Simulation summary

* α-cristobalite SiO2(101) with 4.9 single silanols per nm², surface O atom (bonded to H and Si, and to Hf of the adsorbate; level with the adsorbate-free surface's top heavy atom) beside the adsorbed product of the step O-HfBr3* + H2O → O-HfBr2(OH)* + HBr (earlier: HfBr4 binds at O-H and loses Br as HBr), coverage 0.61 per nm²: PBEsol ΔSCF on r²SCAN+rVV10 geometries (remark: its lab check passed, but had no case like this; the product may have lower forms) O 1s XPS binding energy referred to the vacuum level of the surface before adsorption and calibrated to a single measured peak 539.08 eV, XPS chemical shift of O 1s from the substrate component 1.14 eV